Calculated properties

[PBEsol+D3(BJ)] CsLi₂As (R-3m): calculated Eg^dir = 0.572 eV
[HISS] Ag₂ZnGeSe₂Te₂ (C2): calculated Eg^dir = 0.999 eV, harmonic average of the effective mass of holes over crystal directions = 0.262 mₑ
[HLE17] Zn3In2O6 (R3m), +1.5% biaxial strain in the (0001) plane: calculated Eg^dir = 1.937 eV; vs lab value: unstrained Zn3In2O6 (lamellar, wurtzite-type ZnO slabs interspersed with InO3 lamella, R-3m): band gap 2.6 eV
[hybrid DFT (HSE06)] 2H-tungsten(IV) selenide, (0001) biaxial strain, ε∥ = +4.5%, ε⊥ = 0: calculated Eg^dir = 1.425 eV; vs lab value: unstrained WSe2 (2H, P63/mmc): smallest direct gap 1.73 eV
[GW (G0W0 from HSE06)] InAlP₂ (R3m), (11-20) biaxial strain, ε∥ = +3%, ε⊥ = 0: calculated Eg^dir = 1.945 eV; vs lab value: Al0.5In0.5P (alloy, F-43m): smallest direct gap 2.61 eV (film, 6e+17 carriers per cm³, p-type cladding layer in laser structure, photoreflectance)
[PBEsol+D3(BJ)] Al₃P₂As (P3m1): calculated Eg^dir = 2.395 eV
[evGW0@r2SCAN] ZnHfN₂ (P3m1), uniaxially strained by +1.5% along [0001]: calculated Eg^dir = 3.543 eV
[HISS+SOC] CdHg3ZnSe5 (R3m): calculated Eg^dir = 0.495 eV
[hybrid DFT (HSE06)] Ba₂GaTaO₆ (Fm-3m): calculated Eg^dir = 5.524 eV
[evGW0@r2SCAN] wurtzite-derived beryllium silicon nitride, under biaxial strain of +1.6% in the (001) plane: calculated Eg^dir = 7.272 eV
[SCAN+rVV10] half-Heusler LiZnAs (F-43m), -2% uniaxial strain along [110]: calculated Eg^dir = 1.101 eV; vs lab value: unstrained LiZnAs (F-43m): band gap 1.51 eV
[HSEsol] Ga₂Al₃P₃As₂ (R3m), under biaxial strain of -0.5% in the (0001) plane: calculated Eg^dir = 2.216 eV